Calculated properties

- monoclinic Fe5Pd2Pt5 in C2/m: SevenNet-0 (machine-learned potential) (remark: without LO-TO splitting) top zone-centre optical mode 216 1/cm